Computed values

HSE06 gives Ga-site Al in glassy In–Ga–Zn–O (14.3 at.% In, 14.3 at.% Ga, 14.3 at.% Zn and 57.1 at.% O) (avg. over sites) (remark: this method missed its lab check; a learned potential made the glass) an E$_t$ − E$_V$, vertical transition +1 → 0 of 1.98 eV and an energy separation from the vertical +1 → 0 level up to the conduction band edge of 0.71 eV.